Computed values

Crystal & Space group & System & measured & Theory & Remark & Electron affinity [eV] \\
\hline
indium gallium aluminum phosphide (InGaAlP$_3$) & Imm2, #44 & (0 1 0) facet, film thickness 8.0 Å & - & DFT-PBE & - & 4.09 \\
AgCu3O2 & Cmce & (110) surface, 8.7 Å film & - & DFT-PBEsol & - & 5.35 \\
CuInSeS & Cc, #9 & (0 1 0) facet, film thickness 11.9 Å & - & DFT-PBE & - & 4.21 \\
orthorhombic tridymite (SiO$_2$) & C222$_1$, #20 & (1 1 0) facet, film thickness 13.1 Å & SiO2 (amorphous): electron affinity = 0.9 eV (298 K) & DFT-r2SCAN & - & 4.41 \\
ZrSn3Se8 & - & sheet & - & DFT-HSE06 & - & 5.74 \\
lead iodide (PbI$_2$) & Cmce, #64 & freestanding sheet, 4L & - & HSE06@PBE & - & 3.62 \\
CuPt-ordered In$_{0.5}$Al$_{0.5}$P & - & (11$\bar{2}$0) facet, film thickness 4.0 Å & - & HSE06@PBE & - & 3.40 \\
α-CuInSe$_2$ & - & (1 1 0) facet, film thickness 6.2 Å & CuInSe2 (chalcopyrite, I-42d): electron affinity = 4.7 eV & DFT-PBE & - & 4.33 \\
ordered Sn$_{0.5}$Ge$_{0.5}$S & Cm, #8 & (0 1 0) facet, film thickness 7.7 Å & - & DFT-PBEsol & - & 3.85 \\
ordered NaCl$_{0.2}$Br$_{0.8}$ & I4/mmm, #139 & (1 0 0) facet, film thickness 8.4 Å & - & DFT-HSE06 & - & 2.07 \\
barium lanthanum hafnium oxide (BaLa$_2$HfO$_6$) & P2$_1$/c, #14 & (0 0 1) facet, film thickness 8.7 Å & - & DFT-PBEsol & - & 1.14 \\
wurtzite AlAs & P6$_3$mc, #186 & (11$\bar{2}$0) facet, film thickness 8.0 Å & AlAs (zincblende, F-43m): electron affinity = 3.5 eV (298 K) & PBE0@PBE & - & 3.29 \\
Mo$_3$S$_4$Se$_2$ & Cm, #8 & freestanding sheet, 1 monolayer & - & DFT (LDA) & - & 3.98 \\
InBAlAs3 & Imm2 & (100) surface, 7.6 Å film & - & DFT-r2SCAN & - & 4.38 \\
Bi$_3$SbTe$_6$ & Cm, #8 & freestanding sheet, 2L & - & r2SCAN+D4 & doubtful & 4.27 \\
hexagonal-diamond Ge & P63/mmc & (0001) surface, 10.1 Å film, hydrogen-capped & - & DFT-PBEsol & - & 4.14 \\